Simulation summary

Within r2SCAN, rubidium gadolinium bis(molybdate) (space group Pbcn) is found to have a formation enthalpy of -2.62 eV/atom.

Gd8CoAl7O24 (space group P-1) was studied in r2SCAN, where its formation enthalpy equals -3.45 eV/atom.

Within r2SCANh, Ta₈Rh₇GaSr₁₆O₄₈ (space group I4/m) is found to have a formation enthalpy of -2.81 eV/atom.

Co₂Li₄Si₃O₁₀ (space group C2/c) was studied in r2SCAN+U, where its formation enthalpy equals -2.52 eV/atom.

Within r2SCAN, Ti4Sb3 (space group I-43d) is found to have a formation enthalpy of -0.54 eV/atom.

Within r2SCAN, Ni₁₂Sc₂P₇ (space group P-6) is found to have a formation enthalpy of -0.80 eV/atom.

In experiments on ScI3 (FeCl3 type, R-3), the formation enthalpy is -552 kJ/mol (298 K). ScI3 (space group P63/mmc) was studied in r2SCAN+rVV10, where its formation enthalpy equals -1.29 eV/atom.

Hf₇MnBa₁₆O₃₂ (space group P4/mmm) was studied in r2SCAN, where its formation enthalpy equals -3.32 eV/atom.

Within r2SCAN, AlFe₃Nb₂ (space group P6₃/mmc) is found to have a formation enthalpy of -0.20 eV/atom.

Within r2SCAN, AgAuZn2 (space group Fm-3m) is found to have a formation enthalpy of -0.15 eV/atom.

Within r2SCAN+rVV10, PbCaSe₂ (space group P4/mmm) is found to have a formation enthalpy of -1.49 eV/atom.

Within HSE06, Ti₃GeO₈ (space group Cmmm) is found to have a formation enthalpy of -2.79 eV/atom.